| Compound | Symmetry | System | Method | Remark | Result |
|---|---|---|---|---|---|
| Sr2HfTe4 | Pbam | (010) surface, 13.1 Å film | DFT-PBEsol | - | E_vac − E_VBM 4.47 eV |
| PdMn₆Fe | Pmm2 | - | DFT-PBEsol | - | volume per atom 10.8 A^3/atom |
| GaAl6P2As5 | R3m | neutral As vacancy (site 1 of 5), 42-atom cell | DFT-HSE06 | doubtful | calculated maximum bandgap in the neighbourhood of the Fermi energy 0.763 eV; net spin magnetization integrated over the cell 0.500 μ_B; max. atomic spin moment m_s 0.071 μ_B |
| Zn₃YMg₃ | P6₃/m | - | DFT-r2SCAN | - | volume per atom 20.0 A^3/atom |
| GaAu₆Mg₅ | C2/m | neutral Vac(Au) (next to 6 Au, 2 Ga and 6 Mg), 24-atom supercell | LDA+SOC | doubtful | electronic density of states near the Fermi level (within about 0.4 eV) 0.325 states/eV per atom |
| Li2AgInCl6 | R3 | neutral In interstitial, 30-atom cell | DFT-PBEsol | - | calculated maximum bandgap in the neighbourhood of the Fermi energy 0.654 eV; calculated energy gap between occupied and unoccupied states 0.000 eV |
| Ti₆NO | R3̄ | F(O), 1 out of 4 | DFT-r2SCAN | - | electronic density of states near the Fermi level (within about 0.4 eV) 0.643 states/eV per atom |
| A15 Nb3Al | Pm-3n | As substituting for Nb, 1 in 24 | SOGGA | - | electronic density of states near the Fermi level (within about 0.4 eV) 1.047 states/eV per atom |